low-density amorphous structure of InGaZnO4 at 5.53 grams per cubic centimetre, O atom (bonded to 1 Ga and 2 Zn at 1.86 to 1.95 Å), quenched sample no. 5, free of defects by DFT-r2SCAN (remark: such values missed their lab check; a learned potential made the glass) -> ¹⁷O QCC (C_Q) 3.48 MHz, η_Q 0.53
a-InGaZnO (In:Ga:Zn = 1:2:1), O atom (bonded to 2 Ga and 1 Zn at 1.85 to 1.96 Å), quenched sample no. 1, free of defects by DFT-r2SCAN (remark: such values missed their lab check; a learned potential made the glass) -> ¹⁷O QCC (C_Q) 4.70 MHz, η_Q 0.45